Formula & Space group & System & Functional & Remark & Result \\
\hline
half-Heusler MgAuSn & F-43m & - & r2SCAN+rVV10 & - & formation energy -0.46 eV per atom \\
K$_{5}$CuSb$_{2}$ & #166 & - & DFT (r2SCAN) & - & shear modulus 6 GPa; Young's modulus 15 GPa \\
silver iron sulfide & #122 & gap: own, wavelength: 589, thickness: 500 & r2SCAN with independent particles and r2SCAN's gap & - & spread of the onset of absorption between polarisations 0.00 eV; absorption coefficient at 589 nm 51.32 per μm; limiting solar efficiency of a film 500 nm thick 19.1 %; electronic permittivity by independent particles 11.94 \\
LiNbO3-type PbZnO$_{3}$ & - & - & r2SCAN+rVV10 & - & calculated band gap 0.21 eV \\
silver hexathiohypodiphosphate & #14 & - & r2SCAN+rVV10 & - & bulk modulus 43 GPa \\
Rh3B & Pnma & (101) surface & DFT (r2SCAN) & - & surface energy 2.26 J/m² \\
NbPt & Pmma & - & DFT (r2SCAN) & the magnetic order is undecided & largest atomic moment 0.39 μB; magnetisation 0.00 T; size of the spin polarisation at Fermi level 0.00 %; lead of parallel spins over the best other order -7 meV per magnetic atom \\
K$_{2}$Pb$_{2}$Te$_{3}$ & #15 & - & r2SCAN+rVV10 & - & magnetic moment 0.00 μB per atom \\
CuAl$_{8}$W$_{7}$O$_{32}$ & #5 & - & r2SCAN+U & the magnetic order is undecided & largest atomic moment 0.68 μB; magnetisation 0.02 T; lead of parallel spins over the best other order -1 meV per magnetic atom \\
BiSbTe$_{3}$ & #160 & - & HSE06 with spin-orbit coupling & - & excess of the least direct gap over the band gap by HSE06 with spin-orbit coupling 0.07 eV; narrowing of HSE06's band gap by spin-orbit coupling 0.58 eV \\
MgCoGe2O6 & C2/c & - & r2SCAN+U & - & largest atomic moment 2.61 μB; magnetisation 0.00 T; lead of parallel spins over the best other order -2 meV per magnetic atom \\
Sc$_{2}$BiSe & #194 & - & r2SCAN+rVV10 & - & volume 23.3 Å³ per atom \\
HfV47N24 & Cm & - & DFT (r2SCAN) & - & magnetic moment 0.00 μB per atom \\
Hf$_{3}$Ni$_{2}$Si$_{3}$ & #63 & - & DFT (r2SCAN) & - & elongation of the equilibrium shape 1.03; flatness of the equilibrium shape 1.099; share of the equilibrium shape on its main form of face 25 %; mean surface energy of the equilibrium shape 2.23 J/m²; formation energy of a 5 nm particle -0.641 eV per atom; sphericity of the equilibrium shape 0.96 \\
Ti$_{3}$PbB & #221 & - & DFT (r2SCAN) & - & formation energy -0.41 eV per atom \\
HgCd2Te2Se & Cmc21 & - & the study of doping limits (r2SCAN+rVV10, against HSE06's band edges) & - & n-type doping limit below the conduction-band bottom -0.33 eV; p-type doping limit above the valence-band top -0.23 eV \\